Simulation summary

α-cristobalite SiO₂(101) with a single-silanol density of 4.9 nm⁻², gain peak (mostly the O-H stretch of weakly hydrogen-bonded OH bonded to Si) in the infrared difference spectrum (after less before, reacting groups only, field normal to the surface, 20 cm-1 line width) of the step O-Mo(NMe2)3* → O-MoH(NMe2)2* + MeN=CH2 (earlier: Mo(NMe2)4 binds at O-H and loses NMe2 as HNMe2), A_cell = 1.6 nm²; r2SCAN+rVV10 (remark: not checked against measurements; the product may have lower forms); IR intensity increase ΔI per cell, as one line of the same peak height: 170 km/mol